rutile germanium(IV) oxide in No. 136, Cr incorporated on the Ge sublattice, charge +1, spin 1/2, about D2h symmetry, nucleus: Ge with 6 O at 1.86 to 1.92 Å, 3.44 Å from the atom with the most spin, mean of 4 alike / DD-PBE0 on HSE06 geometries (remark: the isotropic part lacks core polarization) / isotropic ⁷³Ge hyperfine constant -2.15 MHz / uniaxial part (A∥ − A_iso)/2 of the Ge-73 hyperfine tensor -0.13 MHz
zinc-blende Si0.5Ge0.5, Co in an interstitial position, an ordered alloy, charge +1, spin 1, about Td symmetry, nucleus: Ge with 4 Si at 2.40 Å, 4.86 Å from the atom with the most spin, mean of 4 alike / PBEsol on HSE06 geometries (remark: the isotropic part lacks core polarization) / isotropic ⁷³Ge hyperfine constant 1.62 MHz / uniaxial part (A∥ − A_iso)/2 of the Ge-73 hyperfine tensor 0.03 MHz
Ge (germanium), substitutional Mn impurity, at the measured lattice, charge -1, spin 2, about Cs symmetry, nucleus: Ge with 4 Ge at 2.42 to 2.46 Å, 4.06 Å from the atom with the most spin, mean of 2 alike / HSE06 hybrid DFT (remark: the isotropic part lacks core polarization) / isotropic ⁷³Ge hyperfine constant -2.84 MHz / uniaxial part (A∥ − A_iso)/2 of the Ge-73 hyperfine tensor -0.21 MHz
wurtzite AlN in P63mc, Ge on Al's site next to Zr on Al's site, charge +1, spin 1/2, about Cs symmetry, nucleus: Ge with 4 N at 1.85 to 1.89 Å, part of the defect, 3.35 Å from the atom with the most spin / DD-PBE0 on HSE06 geometries (remark: this charge is never the stable one; the isotropic part lacks core polarization) / isotropic ⁷³Ge hyperfine constant -43.1 MHz / uniaxial part (A∥ − A_iso)/2 of the Ge-73 hyperfine tensor -1.12 MHz